{"formula": "W", "sg": "Im-3m", "case": "free-standing 1.12 nm thick (110) film, 5 atomic layers, with 7 H atoms/nm² adsorbed in an ordered layer on the top face, 300 K, current along [001]", "xc": "PBEsol + non-self-consistent spin-orbit coupling on rescaled r²SCAN geometries", "remark": "not checked against measurements", "ballistic electrical conductance per unit width with a rigid -0.2 eV shift of the Fermi level [G₀/nm]": 12.3, "ballistic electrical conductance per unit width with a rigid -0.1 eV shift of the Fermi level [G₀/nm]": 12.7, "ballistic electrical conductance per unit width with a rigid +0.1 eV shift of the Fermi level [G₀/nm]": 15.2, "ballistic electrical conductance per unit width with a rigid +0.2 eV shift of the Fermi level [G₀/nm]": 15.4}
{"formula": "Nb3Al", "sg": "Pm-3n", "case": "free-standing 0.49 nm thick (111) film, 7 atomic layers, both faces Al-terminated, 300 K, current along [10-1]", "xc": "PBEsol + non-self-consistent spin-orbit coupling on rescaled r²SCAN geometries", "remark": "not checked against measurements; very sensitive to the Fermi level", "ballistic electrical conductance per unit width with a rigid -0.2 eV shift of the Fermi level [G₀/nm]": 3.90, "ballistic electrical conductance per unit width with a rigid -0.1 eV shift of the Fermi level [G₀/nm]": 4.12, "ballistic electrical conductance per unit width with a rigid +0.1 eV shift of the Fermi level [G₀/nm]": 2.16, "ballistic electrical conductance per unit width with a rigid +0.2 eV shift of the Fermi level [G₀/nm]": 2.49}
{"formula": "TiSi2", "sg": "Fddd", "case": "free-standing 1.24 nm thick (111) film, with a the shortest axis and c the longest, 20 atomic layers, both faces Si-terminated and cut 0.28 Å above the next Si layer, with 4.4 Cl atoms/nm² adsorbed in an ordered layer on the top face, 300 K, current along [1-10]", "xc": "PBEsol on rescaled r²SCAN geometries", "remark": "not checked against measurements", "width-normalized ballistic conductance [G₀/nm]": 6.66, "Sharvin conductance per unit area [×10¹⁵ S/m²]": 0.418, "per-area ballistic conductance ratio (G/A)/(G/A)_bulk": 0.670, "ratio of electrical conductivity to that of the bulk for a common constant relaxation time": 0.288}
{"formula": "Cu2Al3", "sg": "P-3m1", "case": "free-standing 2 nm thick (0001) film, 20 atomic layers, both faces Al-terminated and cut 0.95 Å above the next Cu layer, 300 K, current along [11-20]", "xc": "RPBE on rescaled r²SCAN geometries", "remark": "not checked against measurements; run without spin, though it may be magnetic", "width-normalized ballistic conductance [G₀/nm]": 16.4, "Sharvin conductance per unit area [×10¹⁵ S/m²]": 0.623, "per-area ballistic conductance ratio (G/A)/(G/A)_bulk": 1.02, "ratio of electrical conductivity to that of the bulk for a common constant relaxation time": 0.871}
{"formula": "Al3Ir", "sg": "P63/mmc", "case": "free-standing 0.83 nm thick (10-10) film, 7 atomic layers, both faces Al-terminated, 300 K, current along [0001]", "xc": "DFT-r2SCAN", "remark": "not checked against measurements", "width-normalized ballistic conductance [G₀/nm]": 1.64, "Sharvin conductance per unit area [×10¹⁵ S/m²]": 0.153, "per-area ballistic conductance ratio (G/A)/(G/A)_bulk": 0.460, "ratio of electrical conductivity to that of the bulk for a common constant relaxation time": 0.317}
{"formula": "Nb", "sg": "Im-3m", "case": "free-standing 1.17 nm thick (110) film, 5 atomic layers, with 6.4 F atoms/nm² adsorbed in an ordered layer on the top face, 300 K, current along [001]", "xc": "DFT-r2SCAN", "remark": "not checked against measurements", "ballistic electrical conductance per unit width with a rigid -0.2 eV shift of the Fermi level [G₀/nm]": 22.8, "ballistic electrical conductance per unit width with a rigid -0.1 eV shift of the Fermi level [G₀/nm]": 21.4, "ballistic electrical conductance per unit width with a rigid +0.1 eV shift of the Fermi level [G₀/nm]": 20.5, "ballistic electrical conductance per unit width with a rigid +0.2 eV shift of the Fermi level [G₀/nm]": 19.3}
{"formula": "Pt2Si", "sg": "I4/mmm", "case": "free-standing 2.96 nm thick (101) film, 27 atomic layers, both faces Pt-terminated and cut 0.82 Å above the next Si layer, 300 K, current along [1-1-1]", "xc": "PBEsol on rescaled r²SCAN geometries", "remark": "not checked against measurements", "ballistic electrical conductance per unit width with a rigid -0.2 eV shift of the Fermi level [G₀/nm]": 17.8, "ballistic electrical conductance per unit width with a rigid -0.1 eV shift of the Fermi level [G₀/nm]": 17.6, "ballistic electrical conductance per unit width with a rigid +0.1 eV shift of the Fermi level [G₀/nm]": 18.4, "ballistic electrical conductance per unit width with a rigid +0.2 eV shift of the Fermi level [G₀/nm]": 18.5}
{"formula": "TaN", "sg": "Fm-3m", "case": "free-standing 0.47 nm thick (110) film, 3 atomic layers, 300 K, current along [1-10]", "xc": "PBEsol on rescaled r²SCAN geometries", "remark": "not checked against measurements; functionals differ widely on its moments", "width-normalized ballistic conductance [G₀/nm]": 7.64, "Sharvin conductance per unit area [×10¹⁵ S/m²]": 1.28, "per-area ballistic conductance ratio (G/A)/(G/A)_bulk": 0.766, "ratio of electrical conductivity to that of the bulk for a common constant relaxation time": 0.504}